Computed values

According to r2SCAN shifted to the HSE06 gap, NaIr(SO4)2 [C2/m] has a direct optical absorption onset E_onset at 1 μm⁻¹ of 4.16 eV, a theoretical absorption threshold measured from the band-gap energy of 0.43 eV, a direct optical absorption onset E_onset at 10 μm⁻¹ of 6.07 eV, an α_direct at λ = 589 nm of 0.00 per μm and an ideal PCE at 0.5 μm absorber thickness (direct transitions only) of 0.0 %.

At the r²SCAN level, Li2CaSi [Pmmn] shows a 3p orbital population per Si atom (occupied states) of 4.4 and a barycentre of the filled part of the Si 3p band referenced to the Fermi energy of -1.28 eV.

According to r2SCAN+rVV10, C14H10FN3O [P-1] has a 2p orbital population per C atom (occupied states) of 2.7, a DOS-weighted average of E − E_VBM over occupied C 2p states of -5.31 eV, a 1s orbital population per H atom (occupied states) of 0.6, a DOS-weighted average of E − E_VBM over occupied H 1s states of -6.58 eV, a 2p orbital population per O atom (occupied states) of 4.7 and a DOS-weighted average of E − E_VBM over occupied O 2p states of -4.07 eV.

At the HSE06 level, RbFeRu2O8 [C2/m] shows a theoretical minimum direct band gap of 1.78 eV.

According to r2SCAN+rVV10, La6BiS4 [Cmcm] (remark: metallic, and in good metals electrons carry most of the heat) has a Pugh's ratio B/G of 2.33, a longitudinal sound velocity of 4.22 km/s, a speed of sound (transverse waves) of 2.20 km/s, an average speed of sound of 2.46 km/s, a Debye temperature (ΘD) of 241 K and a theoretical minimum κL of 0.52 W/(m K).

According to r²SCAN, TiCoRuAl [F-43m] has an avg. Bader vol. (Ti) of 8.8 Å^3, an avg. Bader vol. (Co) of 15.5 Å^3, an avg. Bader vol. (Ru) of 21.7 Å^3 and an avg. Bader vol. (Al) of 5.8 Å^3.

According to r²SCAN, ScMg3Pt12 [P4/mmm] has a N(EF) including spin-orbit coupling of 0.87 per eV per atom and an E_coh (SOC) of 5.15 eV atom⁻¹.

At the r²SCAN level, K3Li2IO6 [C2/m] shows a volume per atom of 15.4 Å^3/atom.

According to r²SCAN, Sr2AgAu [Amm2] has an imaginary part of the interband dielectric function at 3 eV of 5.3 and an imaginary part of the interband dielectric function at 5 eV of 3.7.

At the r²SCAN level, LaMgCu4 [F-43m] shows a wavelength of the dip in R(λ) of 490 nm and a R at the reflectance dip of 47 %.

According to r²SCAN, Sr2Pd6ZnAs [C2/m] has an avg. Bader vol. (Sr) of 19.5 Å^3, an avg. Bader vol. (Pd) of 22.5 Å^3, an avg. Bader vol. (Zn) of 15.6 Å^3 and an avg. Bader vol. (As) of 18.4 Å^3.

At the HSE06 level, Dy2OS2 [P21/c] (remark: 4f levels left out) shows a theoretical minimum direct band gap of 3.64 eV.